Calculated properties

TiSi2 [P6422] by PET-OMat-S (machine-learned potential) -> lowest zone-center optical phonon frequency (negative if imaginary) 118.4 cm⁻¹
CsAgBr2 [R-3m, No. 166], cell parameters taken from RbAgBr2 by DFT (r2SCAN) -> lowest zone-center optical phonon frequency (negative if imaginary) 59.82 cm⁻¹, mean electronic dielectric constant ε∞ 3.633, directionally averaged long-wavelength refractive index 1.906, optical birefringence (extraordinary minus ordinary) -0.070
Rb3TlCl4 [I4/mmm, No. 139] by rev-vdW-DF2 -> lowest zone-center optical phonon frequency (negative if imaginary) 20.88 cm⁻¹
Ga2PN [P4/mmm, No. 123], -2.4% (001) biaxial strain by PET-OMAD-S (machine-learned potential) -> lowest zone-center optical phonon frequency (negative if imaginary) -250.2 cm⁻¹
Mg3BN3 [P4/mmm, No. 123], -1.2% [001] uniaxial strain by DFT-PBEsol -> lowest zone-center optical phonon frequency (negative if imaginary) 144.9 cm⁻¹
MgMnTeO6 [P312, No. 149] by hybrid DFT (HSE06) (remark: not the ground state) -> lowest zone-center optical phonon frequency (negative if imaginary) 191.4 cm⁻¹
Ga3AlAsSb3 [P3m1, No. 156], -1% [11-20] uniaxial strain by PET-OMAD-S (machine-learned potential) -> lowest zone-center optical phonon frequency (negative if imaginary) 36.95 cm⁻¹
Hg2Zn2Se3Te [P-4m2, No. 115] by WC -> lowest zone-center optical phonon frequency (negative if imaginary) 13.98 cm⁻¹
Cs2LiGaF6 [Fm-3m, No. 225] by DFT (r2SCAN) -> lowest zone-center optical phonon frequency (negative if imaginary) -71.27 cm⁻¹, mean electronic dielectric constant ε∞ 2.331, directionally averaged long-wavelength refractive index 1.527, optical birefringence (extraordinary minus ordinary) 0.000
Ba2GeO4 [I4/mmm], +2% uniaxial strain along [001], other dimensions held by MACE-MPA-0 (machine-learned potential) -> lowest zone-center optical phonon frequency (negative if imaginary) 91.42 cm⁻¹
Cu2CdGeS2Se2 [Fmm2], -3.6% biaxial strain in the (001) plane by DFT (r2SCAN) -> lowest zone-center optical phonon frequency (negative if imaginary) 51.42 cm⁻¹
MgC2 [C2/m, No. 12] by vdW-DF3-opt1 -> lowest zone-center optical phonon frequency (negative if imaginary) 154.5 cm⁻¹
LiCuInAlTe4 [I-4, No. 82] by DFT (r2SCAN) -> lowest zone-center optical phonon frequency (negative if imaginary) 52.38 cm⁻¹, mean electronic dielectric constant ε∞ 7.778, directionally averaged long-wavelength refractive index 2.789
MgZn3O4 [R-3m, No. 166] by DFT-PBEsol -> lowest zone-center optical phonon frequency (negative if imaginary) 97.45 cm⁻¹, average κL at 300 K 6.273 W/(m K), κL perpendicular to c at 300 K 6.875 W/(m K), lattice contribution to the c-axis thermal conductivity at 300 K 5.069 W/(m K), isotropic average of the lattice thermal conductivity tensor at 300 K in the absence of isotopic disorder 6.363 W/(m K)
LaC8 [P6/mmm, No. 191] by DFT-PBEsol -> lowest zone-center optical phonon frequency (negative if imaginary) 123.0 cm⁻¹
CaMgZnAl [F-43m, No. 216], at a pressure of 3 GPa by PET-MAD-S 1.6 (machine-learned potential) -> lowest zone-center optical phonon frequency (negative if imaginary) 114.1 cm⁻¹
InGa3As2Sb2 [R3m, No. 160], -1.5% (11-20) biaxial strain by DFT (r2SCAN) -> lowest zone-center optical phonon frequency (negative if imaginary) 30.68 cm⁻¹
VAgAl2 [P4/mmm] by PET-OMAD-S (machine-learned potential) -> lowest zone-center optical phonon frequency (negative if imaginary) 73.59 cm⁻¹
AgTl2GaF6 [P-3m1, No. 164] by PET-MAD-S 1.6 (machine-learned potential) -> lowest zone-center optical phonon frequency (negative if imaginary) 39.40 cm⁻¹
Mg2YIr2 [I4/mmm, No. 139] by MACE-MPA-0 (machine-learned potential) -> lowest zone-center optical phonon frequency (negative if imaginary) 69.58 cm⁻¹
Sc2PdGa3 [P3m1, No. 156] by DFT (r2SCAN) -> lowest zone-center optical phonon frequency (negative if imaginary) 106.7 cm⁻¹
L10 NiFe, +1.5% biaxial strain parallel to (110), zero out-of-plane strain by vdW-DF2 -> lowest zone-center optical phonon frequency (negative if imaginary) 159.4 cm⁻¹
ScCu2Al3 [P6/mmm, No. 191] by PET-OMat-S (machine-learned potential) -> lowest zone-center optical phonon frequency (negative if imaginary) 51.34 cm⁻¹
LaAgCuAl3 [P-6m2, No. 187] by PET-MAD-S 1.6 (machine-learned potential) -> lowest zone-center optical phonon frequency (negative if imaginary) 101.8 cm⁻¹
Mg3VO4 [P2/c], -1.2% biaxial strain in the (100) plane by PET-OMat-S (machine-learned potential) -> lowest zone-center optical phonon frequency (negative if imaginary) 234.9 cm⁻¹
WMo2STe3Se2 [Cm] by rVV10 -> lowest zone-center optical phonon frequency (negative if imaginary) 75.99 cm⁻¹
SiBiTe3 [R-3, No. 148] by DFT (LDA) -> lowest zone-center optical phonon frequency (negative if imaginary) 31.57 cm⁻¹
CdZn4S4Se [R3m, No. 160] by DFT-PBEsol -> lowest zone-center optical phonon frequency (negative if imaginary) 32.24 cm⁻¹
Cs3Li3Bi2 [R-3m] by DFT (LDA) -> lowest zone-center optical phonon frequency (negative if imaginary) 32.50 cm⁻¹
Zr3Nb3C4 [C2, No. 5] by PET-OMAD-S (machine-learned potential) -> lowest zone-center optical phonon frequency (negative if imaginary) 151.0 cm⁻¹
RbCdClBr2 [P21/m], +1.5% biaxial strain in the (001) plane by DFT (r2SCAN) -> lowest zone-center optical phonon frequency (negative if imaginary) 36.57 cm⁻¹, mean electronic dielectric constant ε∞ 3.001, directionally averaged long-wavelength refractive index 1.732
Ba2Sr2P2O [I4/mmm, No. 139], +1% (001) biaxial strain by SevenNet-0+D3(BJ) (machine-learned potential) -> lowest zone-center optical phonon frequency (negative if imaginary) 48.34 cm⁻¹